{"formula": "TaNb3As2P2", "sg": "Cm", "case": "-3.6% biaxial strain in the (001) plane", "xc": "r2SCAN", "calculated band gap [eV]": 0.00}
{"formula": "Ga2Al2N3As", "sg": "P3m1", "case": "+3% biaxial strain in the (0001) plane, other dimensions held", "xc": "rMS-RPBEl", "calculated band gap [eV]": 0.00}
{"formula": "HfSe2Te2Zr", "sg": "Cm", "case": "biaxially strained by -1.5% in the (100) plane", "xc": "HSE06+D3(BJ)", "calculated band gap [eV]": 0.00}
{"formula": "F5KNa4", "sg": "R-3m", "xc": "DD-r²SCANH+SOC", "calculated band gap [eV]": 12.59}
{"formula": "MgSc2Ag", "sg": "Fm-3m", "case": "on the lattice of MgY2Ag", "xc": "r²SCAN+SOC", "calculated band gap [eV]": 0.00}
{"formula": "Co2NbZn", "sg": "Fm-3m", "xc": "optB88-vdW", "calculated band gap [eV]": 0.00}
{"formula": "FrScTe2", "sg": "P63/mmc", "xc": "HSE12s", "calculated band gap [eV]": 1.67}
{"formula": "K4Li2Na2SeTe3", "sg": "Fmm2", "xc": "HSE06", "calculated band gap [eV]": 3.01}
{"formula": "AgCsMgTe2", "sg": "Cmme", "xc": "LDA", "calculated band gap [eV]": 2.11}
{"formula": "HgPb2Sn2Te5", "sg": "Cm", "xc": "r²SCANh", "calculated band gap [eV]": 0.68}
{"formula": "Au3TaTe4", "sg": "P-43m", "xc": "LDA", "calculated band gap [eV]": 1.13}
{"formula": "tetragonal perovskite HfO3Sr", "case": "biaxially strained by +4.5% in the (100) plane", "xc": "mTASK", "calculated band gap [eV]": 5.14, "experiment": "unstrained HfO3Sr (cubic perovskite, Pm-3m): band gap = 6.1 eV"}
{"formula": "AlGa2NP2", "sg": "I-4m2", "case": "biaxially strained by -1.2% in the (001) plane", "xc": "r2SCAN", "calculated band gap [eV]": 0.93}
{"formula": "CdInIr4Si2Sr4", "sg": "I4mm", "xc": "HSE06", "calculated band gap [eV]": 0.00}
{"formula": "Cd3MgSTe3", "sg": "Pm", "xc": "PBEsol", "calculated band gap [eV]": 0.45}
{"formula": "Sc4C2SbP", "sg": "P-6m2", "xc": "WC", "calculated band gap [eV]": 0.00}
{"formula": "AgLaMgNa", "sg": "F-43m", "case": "using the CaMgLaAg cell parameters", "xc": "N12-SX", "calculated band gap [eV]": 0.00}
{"formula": "BaCuGe3", "sg": "I4mm", "case": "using the BaAuGe3 cell parameters", "xc": "LDA", "calculated band gap [eV]": 0.00}
{"formula": "CsKS", "sg": "P42/mmc", "xc": "HSE06", "calculated band gap [eV]": 2.63}
{"formula": "S2Se4Ti3", "sg": "P3m1", "case": "using the Zr3S2Se4 cell parameters", "xc": "HSE06+D3(BJ)", "calculated band gap [eV]": 0.83}
{"formula": "AgCd3Pt4", "sg": "I4/mmm", "xc": "HSE12", "calculated band gap [eV]": 0.00}
{"formula": "HgSeTe2Zn2", "sg": "P2", "xc": "HSE06", "remark": "doubtful", "calculated band gap [eV]": 0.36}
{"formula": "GaH6Rb3", "sg": "Fm-3m", "xc": "TASK", "calculated band gap [eV]": 3.63}
{"formula": "BrLu3O4", "sg": "P4/mmm", "case": "using the La3O4Br cell parameters", "xc": "HSE06", "calculated band gap [eV]": 3.25}
{"formula": "HgMgTe2", "sg": "P-4m2", "xc": "PBEsol", "calculated band gap [eV]": 0.59}
{"formula": "AlAsCaO", "sg": "P63mc", "xc": "HSE06", "calculated band gap [eV]": 2.88}
{"formula": "NbNi", "sg": "P4/nmm", "xc": "PBEsol+DMFT", "calculated band gap [eV]": 0.00}
{"formula": "Pd5Pt", "sg": "Cmmm", "xc": "r²SCAN+rVV10", "calculated band gap [eV]": 0.00}
{"formula": "Y2H2SeS3", "sg": "Pm", "case": "+1.5% uniaxial strain along [010]", "xc": "HSE06+D3(BJ)", "calculated band gap [eV]": 2.83}
{"formula": "MoTa5", "sg": "C2/m", "xc": "r²SCAN+rVV10", "calculated band gap [eV]": 0.00}
{"formula": "Sc3Sn", "sg": "P63/mmc", "xc": "PBEsol+SOC", "calculated band gap [eV]": 0.00}
{"formula": "AlLi2Pd", "sg": "F-43m", "case": "using the Li2AgAl cell parameters", "xc": "optPBE-vdW", "calculated band gap [eV]": 0.00}